Calculated properties

## Nb5Si3 in Fmmm, Y(Nb) defect (site 3 of 3), 1 out of 20
r2SCAN results
electronic density of states near the Fermi level (within about 0.4 eV): 0.365 states/eV per atom